DFT results

## NiAg2 (space group Immm)
r2SCAN results
remark: doubtful
near-Fermi-level density of states (DOS, window half-width ≈ 0.2 eV): 0.553 states/eV per atom

## W3ReO12 (space group Cm), pressurized to 5 GPa
PBEsol results
mean atomic volume: 13.5 A^3/atom

## ZrTiS4 (space group P4/nbm), geometry optimized from the Pban phase
PBE0 results
calculated E_g: 1.86 eV

## HfNb4N5 (space group Immm), pressurized to 15 GPa
r2SCAN+rVV10 results
near-Fermi-level density of states (DOS, window half-width ≈ 0.2 eV): 0.322 states/eV per atom

## TlAuNSb (space group R3m), pressurized to 3 GPa
PBEsol results
density: 10.72 g/cc
mean nearest-neighbour distance: 2.308 Å
first-shell ⟨d⟩ at the Sb site: 2.704 Å

## Pb8S7Se (space group Fmm2)
r2SCAN+rVV10 results
remark: doubtful: it includes the strain energy of another functional's geometry
formation enthalpy: -0.69 eV per atom

## SiPBr (space group Ima2), on the lattice of SiPI
HSE06 results
calculated E_g: 1.91 eV

## Fe2Ni5 (space group C2/m), ε_biax = +4.5% in the (001) plane, all other strains zero
revPBE results
magnetization M: 1.24 μB per atom

## FeCo3B4 (space group Pm)
PBEsol results
Co-site bond length averaged over the 7 nearest neighbours: 2.093 Å

## InScN2 (space group P3m1), under uniaxial strain of -2% in the [1-100] direction
rev-vdW-DF2 results
mean atomic volume: 15.1 A^3/atom

## HfTiV2O8 (space group P2), under biaxial strain of +1.6% in the (001) plane
PW91 results
magnetization M: 0.17 μB per atom

## HfTiW2Si4 (space group Pm)
PBEsol results
formation enthalpy: -0.42 eV per atom